Task: estimate the DFT-HSE06 result for the (11-20) facet of rhombohedral V₃Cr₄ (R3m, No. 160) (6.1 Å slab) (remark: doubtful: it includes the strain energy of another functional's geometry).
Answer: surface energy 3.49 J/m2

Task: estimate the DFT-r2SCAN result for the (11-20) facet of rhombohedral MgHg₂ZnS₄ (R3m, No. 160) (4.0 Å slab).
Answer: surface energy 0.26 J/m2

Task: estimate the DFT-PBEsol result for the (110) surface of TmHg (Pm-3m) (10.4 Å film).
Answer: surface energy 0.88 J/m2

Task: estimate the DFT-PBEsol result for the (001) facet of orthorhombic Ni₅SnAs₂ (Immm, No. 71) (11.1 Å slab).
Answer: surface energy 1.31 J/m2

Q: What does r2SCAN+rVV10 give for the (010) facet of orthorhombic Hf₃Pd₂NiGaAl₂ (Amm2, No. 38) (12.2 Å slab)?
A: The surface energy is 2.40 J/m2.

Task: estimate the DFT-PBEsol result for the (010) surface of CsKC2 (Pnma) (14.6 Å film).
Answer: surface energy 0.27 J/m2

Q: What does PET-MAD-S 1.6 (machine-learned potential) give for the (010) facet of orthorhombic Y₂PdAuAl₄ (Amm2, No. 38) (6.5 Å slab)?
A: The surface energy is 1.50 J/m2.

Task: estimate the PET-OMat-S (machine-learned potential) result for the (11-20) facet of hexagonal TiAuAl (P-6m2, No. 187) (6.5 Å slab).
Answer: surface energy 1.51 J/m2

Q: What does DFT (LDA) give for the (11-20) surface of CaAuAs (P63mc) (4.4 Å film) (remark: doubtful: it includes the strain energy of another functional's geometry)?
A: The surface energy is 1.04 J/m2.

Task: estimate the DFT-PBEsol result for the (100) facet of tetragonal Ti₂In₅ (P4/mbm, No. 127) (14.9 Å slab).
Answer: surface energy 1.31 J/m2

Task: estimate the rev-vdW-DF2 result for the (001) facet of monoclinic RhAsP (P2₁, No. 4) (13.7 Å slab) (remark: doubtful: it includes the strain energy of another functional's geometry).
Answer: surface energy 1.36 J/m2

Q: What does r2SCAN+rVV10 give for the (010) facet of orthorhombic NbRu₃Ni₂Al₄ (Amm2, No. 38) (4.2 Å slab)?
A: The surface energy is 2.53 J/m2.

Q: What does DFT-PBEsol give for the (11-20) surface of Ag5Cu2 (R-3m) (4.2 Å film)?
A: The surface energy is 1.27 J/m2.

Task: estimate the DFT-HSE06 result for the (110) facet of triclinic BaAs₂Te₂Se₆ (P-1, No. 2) (4.3 Å slab).
Answer: surface energy 0.11 J/m2

Task: estimate the DFT-HSE06 result for the (001) surface of ScRu4Sn6 (I-42m) (4.9 Å film) (remark: doubtful: it includes the strain energy of another functional's geometry).
Answer: surface energy 1.59 J/m2

Task: estimate the DFT-HSE06 result for the (10-10) facet of hexagonal Y₆RuSb₂ (P-62m, No. 189) (7.0 Å slab) (remark: doubtful: it includes the strain energy of another functional's geometry).
Answer: surface energy 0.87 J/m2

Q: What does DFT-r2SCAN give for the (10-10) surface of Er (P63/mmc) (6.1 Å film) (remark: doubtful)?
A: The surface energy is 0.63 J/m2.

Task: estimate the DFT-PBEsol result for the (010) surface of Nb8Fe (Fmmm) (4.8 Å film).
Answer: surface energy 2.63 J/m2

Task: estimate the SevenNet-l3i5 (machine-learned potential) result for the (11-20) surface of CsRbO (R3m) (10.3 Å film).
Answer: surface energy 0.26 J/m2

Task: estimate the DFT-PBEsol result for the (10-10) surface of NbMo6 (R-3) (10.2 Å film).
Answer: surface energy 3.23 J/m2

Task: estimate the DFT-r2SCAN result for the (010) facet of orthorhombic phosphorus(V) bromide (Pbcm, No. 57) (8.8 Å slab) (remark: doubtful: it includes the strain energy of another functional's geometry).
Answer: surface energy 0.05 J/m2

Task: estimate the DFT-PBEsol result for the (010) surface of Au3In4Sb2 (Immm) (9.4 Å film).
Answer: surface energy 0.54 J/m2

Task: estimate the optB86b-vdW result for the (010) facet of monoclinic PtPd₅ (C2/m, No. 12) (16.5 Å slab) (remark: doubtful: it includes the strain energy of another functional's geometry).
Answer: surface energy 2.03 J/m2

Task: estimate the DFT (LDA) result for the (110) surface of antifluorite Mg2Ge (Fm-3m) (9.0 Å film).
Answer: surface energy 0.88 J/m2